First-principles data

Compound, Symmetry, Theory, Least direct gap by QSGW [eV]
cubic ZrPtGe, F-43m, QSGW, 2.25
tetragonal NaTe2O4Cl, P4/mmm, QSGW, 3.67